{"compound": "removal of one oxygen atom from an isolated MoOBr molecule to leave MoBr", "method": "ωB97M-V//ωB97X-D3(BJ)", "remark": "not checked against measurements", "0 K bond dissociation energy [eV]": 5.99}
{"compound": "amorphous InGaZnO4", "system": "In atom (neighbours O at 2.06, 2.11, 2.12, 2.22 and 2.51 Å; nearest metal Ga at 2.94 Å; 5.33 Å from the defect) at an O vacancy (charge +1; the missing O was bonded to 1 In, 1 Ga and 2 Zn; nearest metals Ga at 1.9 Å, Zn at 2.0 Å, In at 2.5 Å, Zn at 2.6 Å and Zn at 3.3 Å)", "method": "HSE06 on r2SCAN geometries", "remark": "not checked against measurements; a learned potential made the glass; it may ionize in a larger cell; this method's Ga and In couplings were 30 to 70% too small in two measured radicals; the isotropic part lacks core polarization; this form is never the stable one in HSE06", "isotropic hyperfine constant A_iso of ¹¹⁵In [MHz]": 135, "¹¹⁵In hyperfine coupling tensor principal component (smallest in magnitude) [MHz]": 134, "intermediate-magnitude principal value of the ¹¹⁵In hyperfine tensor [MHz]": 134, "¹¹⁵In hyperfine interaction along the principal axis of strongest coupling [MHz]": 138}
{"compound": "the gas-phase reaction ZrEtCl3 → ZrEtCl2 + Cl", "method": "a collision-limit estimate on ωB97M-V//PBE0-D3(BJ)", "remark": "not checked against measurements", "upper-bound log10 k(p→∞) at 200 °C, with k in s⁻¹": -37.7, "upper-bound log10 k(p→∞) at 300 °C, with k in s⁻¹": -28.2, "upper-bound log10 k(p→∞) at 400 °C, with k in s⁻¹": -21.5}
{"compound": "wurtzite Ga₀.₇₅Sc₀.₂₅N containing 12.5 at.% lanthanum relative to total cations", "system": "stress-free, one quasi-random Ga30Sc12La6N48 cell, uniform polarization reversal through the layered hexagonal structure", "method": "r2SCAN", "remark": "not checked against measurements", "switching barrier E_b [meV per formula unit]": 238.5, "energy of the switched state referenced to the as-built state, dopants staying on the same sites [meV per formula unit]": 5.5, "spontaneous polarization P_s (half the switched charge along c) [μC/cm²]": 108.4}
{"compound": "near-interfacial V_O defect containing 2 added H atoms, a-HfO₂ on a-InGaZnO₄", "system": "2.4 Å into the amorphous InGaZnO4 from interface 1", "method": "r2SCAN", "remark": "one site in one model; includes a wider rearrangement of the stack; a lower structure may be missing; the passivant doesn't stay bonded at the defect; not checked against measurements", "binding energy of 2 H relative to free atoms (positive = bound), with the Fermi level at the valence band maximum of amorphous InGaZnO₄ [eV]": 9.37, "energy released on binding 2 free H atoms, for E_F at mid-gap of amorphous InGaZnO₄ [eV]": 7.86, "total energy gain from adding 2 free H atoms, with the Fermi level at the bottom of the conduction band of amorphous InGaZnO₄ [eV]": 6.35}
{"compound": "RuCl(CO)₃* + AlH₃Cl* → RuHCl(CO)₃* + AlH₂Cl* on Ru(0001)", "method": "r2SCAN+rVV10//rev-vdW-DF2", "remark": "the same calculation in rev-vdW-DF2 missed its lab check; only an estimate, as no saddle converged", "activation energy E_a (reference: reactants adsorbed separately) [eV]": 1.29}
{"compound": "aqueous conversion of [Ta(C5HF6O2)(OH)4] (distorted octahedral, singlet, ligand bound by 2 carbonyl O) to [Ta(C5HF6O2)(OH)4(H2O)] (octahedral, singlet, ligand bound by 1 carbonyl O)", "system": "balanced by liquid water; ligand, in any protonation state: hexafluoroacetylacetonate", "method": "ωB97M-V/SMD//B3LYP-D4 with no outer waters", "remark": "not checked against measurements", "standard free energy change ΔG° at 25 °C [kJ/mol]": 24.3}
{"compound": "aqueous-phase scission of the silicon–oxygen bond in Si(OH)₂F-OSi(OH)₃ (a molecular model for SiO₂) by the OH⁻ ion", "system": "4 further explicit waters, etchant at 1 mol/L, associative path", "method": "ωB97M-V/SMD//B3LYP-D4", "remark": "this method missed its lab check", "electronic energy of the reactant complex relative to the isolated reactants [kJ/mol]": -130.2, "E_elec rel. to isolated reactants (TS1, Si-O formation/H transfer) [kJ/mol]": -92.2, "electronic energy of INT (adduct) relative to infinitely separated reactants [kJ/mol]": -133.2, "TS2 electronic energy (Si-O bond breaks, vs. free reactants) [kJ/mol]": -94.8, "electronic energy ΔE of the product complex referenced to the free reactants [kJ/mol]": -111.7}
{"compound": "4H-SiC", "system": "substitutional B on the Si site next to a C vacancy defect (BSi–VC), 4H polytype, charge 0, spin 1/2, on the hexagonal site of C and the quasi-cubic site of Si, about Cs symmetry, nucleus: Si with 4 C at 1.88 Å, 3.04 Å from the atom with the most spin", "method": "PBEsol on HSE06 geometries", "remark": "the isotropic part lacks core polarization", "isotropic ²⁹Si hyperfine parameter A_iso [MHz]": -22.1, "axial spin-dipolar term b of the ²⁹Si A-tensor (A∥ = a_iso + 2b) [MHz]": -1.93}
{"compound": "the aqueous cleavage of the Si-N bond of Si(OH)F2-NHSiH3 (a cluster model of silicon nitride) by HF", "system": "3 further explicit waters, etchant at 1 mol/L, associative path", "method": "ωB97M-V/C-PCM//B3LYP-D4", "remark": "this method missed its lab check; no saddle was found, so a constrained structure stands in for it", "Gibbs free energy of TS3 (Si-N bond cleavage) relative to the separated reactants at 25 °C [kJ/mol]": -2.1}
{"compound": "gallium zinc oxide (amorphous, 5 Ga per 1 Zn)", "system": "Ga atom (bonded to 4 O; 3.96 Å from the defect) at an O vacancy (charge 0; the missing O was bonded to 3 Ga; nearest metals Ga at 1.4 Å, Ga at 1.5 Å, Ga at 2.1 Å, Ga at 3.2 Å and Ga at 3.3 Å)", "method": "HSE06 on r2SCAN geometries", "remark": "such values missed their lab check; a learned potential made the glass", "⁷¹Ga quadrupolar coupling constant C_Q [MHz]": -9.4}
{"compound": "surface decomposition of CH₃NCH₂* to CH₂NCH₂* + H* on the Si termination of tetragonal-phase MoSi₂(112)", "method": "harmonic transition-state theory on RPBE//rev-vdW-DF2", "log10(k_1/s⁻¹), forward step, T = 200 °C": 6.7, "log10(k_1/s⁻¹), forward step, T = 300 °C": 7.8, "log10(k_1/s⁻¹), forward step, T = 400 °C": 8.5, "base-10 logarithm of the per-site reverse rate constant in s⁻¹ at 300 °C and unit coverages": 4.1, "log10 of the reaction probability per incident gas molecule at 300 °C": -3.3}
{"compound": "SiCl₂N(CH₃)₂* dissociation to N(CH₃)₂* + SiCl₂* on CoSi₂(111)-Si", "method": "r2SCAN+rVV10//rev-vdW-DF2", "remark": "not checked against measurements", "ΔE_rxn (species adsorbed separately) [eV]": 0.29}
{"compound": "Ta(NH3)Br adsorbed on N-terminated ε-TaN(10-11)", "method": "optB88-vdW//rev-vdW-DF2", "remark": "the same calculation in rev-vdW-DF2 missed its lab check", "formation energy taking Ta(s), HBr(g), NH₃(g) and H₂(g) as the reference states [eV]": -2.87}
{"compound": "clean rutile TiO₂(110) surface", "system": "reaction Ti* + 4 Hhfac(g) → Ti vacancy holding 4 H + Ti(hfac)4(g) at a top Ti atom (originally bonded to 5 O), 1.15 nm² cell", "method": "HSE06-D3(BJ)//r2SCAN+rVV10", "remark": "r2SCAN+rVV10 missed its lab check on which materials etch; sensitive to the slab's thickness", "energy change of the overall reaction per etched atom [eV]": -1.09}
{"compound": "hexagonal La2O3", "space_group": "P-3m1", "system": "interstitial H, charge +1, Cs symmetry, local vibrational mode: the highest of 3, mainly a stretch of O-H", "method": "PBEsol at r2SCAN's lattice", "remark": "the structure may be metastable in r2SCAN; rough, as the stretch pulls hard on its neighbours", "wave number within the harmonic approximation [1/cm]": 3231}